DFT results

a pyroxene ZnCaGe₂O₆(010) slab (terminated by 2 O over Ca) was studied in r²SCAN, where its Δz of surface O (positive away from the slab center) equals -0.01 Å.
Within r2SCAN with HSE06 band edges, the V_F defect in rhombohedral CaSrF₄ [R3̄m, rhombohedral] (6c site (0, 0, 0.13)) is found to have an unpaired electron count at charge +1 of 0.00, an unpaired electron count at charge 0 of 1 and an unpaired electron count at charge -1 of 0.00.